Calculated properties

compound & space group & method & result \\
\hline
Ca$_{2}$NPdRu & P4/mmm, No. 123 & r2SCAN & avg. Bader vol. (Ca) 12.9 Å^3; avg. Bader vol. (Ru) 22.9 Å^3; avg. Bader vol. (Pd) 30.1 Å^3; avg. Bader vol. (N) 12.2 Å^3 \\
IrLa$_{3}$Mg$_{3}$ & Fd$\bar{3}$m, No. 227 & r2SCAN & avg. Bader vol. (La) 28.5 Å^3; avg. Bader vol. (Mg) 29.9 Å^3; avg. Bader vol. (Ir) 35.8 Å^3 \\
AgCu$_{2}$Ga$_{2}$Sc & P$\bar{3}$m1, No. 164 & r2SCAN & avg. Bader vol. (Sc) 11.1 Å^3; avg. Bader vol. (Cu) 15.3 Å^3; avg. Bader vol. (Ag) 17.9 Å^3; avg. Bader vol. (Ga) 16.8 Å^3 \\
AsTe$_{3}$Y$_{3}$ & P6$_{3}$/m, No. 176 & r²SCAN+rVV10 & avg. Bader vol. (Y) 16.3 Å^3; avg. Bader vol. (As) 35.6 Å^3; avg. Bader vol. (Te) 48.3 Å^3 \\
CoNi & Pnma, No. 62 & r2SCAN & avg. Bader vol. (Co) 10.4 Å^3; avg. Bader vol. (Ni) 10.8 Å^3 \\
AlB2-type gadolinium disilicide & - & r2SCAN & avg. Bader vol. (Gd) 17.6 Å^3; avg. Bader vol. (Si) 20.2 Å^3 \\
BaMoO$_{6}$U & C2/c, No. 15 & r²SCAN+U & avg. Bader vol. (Ba) 26.2 Å^3; avg. Bader vol. (U) 14.7 Å^3; avg. Bader vol. (Mo) 11.1 Å^3; avg. Bader vol. (O) 16.6 Å^3 \\
AuBa$_{2}$In & P2$_{1}$/m, No. 11 & r2SCAN & avg. Bader vol. (Ba) 33.5 Å^3; avg. Bader vol. (Au) 40.6 Å^3; avg. Bader vol. (In) 42.7 Å^3 \\
Rh$_{7}$Si$_{2}$Sr$_{3}$ & R$\bar{3}$m, No. 166 & r2SCAN & avg. Bader vol. (Sr) 17.2 Å^3; avg. Bader vol. (Rh) 20.5 Å^3; avg. Bader vol. (Si) 10.4 Å^3 \\
Ba2LaTaO6 & C2/m & r2SCAN & avg. Bader vol. (Ba) 23.7 Å^3; avg. Bader vol. (La) 17.8 Å^3; avg. Bader vol. (Ta) 9.0 Å^3; avg. Bader vol. (O) 14.6 Å^3 \\
C10H8BiCl3N2 & P-1 & r²SCAN+rVV10 & avg. Bader vol. (N) 14.4 Å^3; avg. Bader vol. (H) 6.0 Å^3; avg. Bader vol. (Bi) 20.6 Å^3; avg. Bader vol. (C) 10.6 Å^3; avg. Bader vol. (Cl) 33.4 Å^3 \\
LaNiAl4Ge2 & R-3m & r2SCAN & avg. Bader vol. (La) 22.9 Å^3; avg. Bader vol. (Ni) 30.3 Å^3; avg. Bader vol. (Al) 9.1 Å^3; avg. Bader vol. (Ge) 33.2 Å^3 \\
WFeRhPt & I-4m2 & r2SCAN & avg. Bader vol. (W) 13.7 Å^3; avg. Bader vol. (Fe) 10.3 Å^3; avg. Bader vol. (Rh) 15.0 Å^3; avg. Bader vol. (Pt) 17.4 Å^3 \\
Br$_{2}$FSeTl$_{5}$ & Cmc2$_{1}$, No. 36 & r²SCAN+rVV10 & avg. Bader vol. (Tl) 30.2 Å^3; avg. Bader vol. (Se) 34.1 Å^3; avg. Bader vol. (Br) 33.5 Å^3; avg. Bader vol. (F) 15.1 Å^3 \\
Ge$_{2}$Ni$_{2}$Y & P4/nmm, No. 129 & r2SCAN & avg. Bader vol. (Y) 14.9 Å^3; avg. Bader vol. (Ni) 14.4 Å^3; avg. Bader vol. (Ge) 17.5 Å^3 \\
Cu$_{3}$Hf$_{2}$Ni & P4mm, No. 99 & r2SCAN & avg. Bader vol. (Hf) 13.7 Å^3; avg. Bader vol. (Ni) 15.2 Å^3; avg. Bader vol. (Cu) 15.0 Å^3 \\